When YSc2In2N5 in R3m (+1% uniaxial strain along [0001]) is calculated with r2SCAN, the volume per atom is 13 A^3/atom. We ran HSE06 on Cu₃La₃Sb₄ in I4̄3d, No. 220 (+1.5% biaxial strain in (110), no Poisson relaxation) and found that its calculated E_g (direct) is 0.526 eV and its 50th-percentile optical transition energy is 2.575 eV. We ran PET-OMat-S (machine-learned potential) on Ru₁₃Sn₃ in Pm3̄m, No. 221 and found that its volume per atom is 15 A^3/atom. We ran PBEsol on MoTi2C in Cmcm and found that its ΔH_f is -0.3 eV per atom.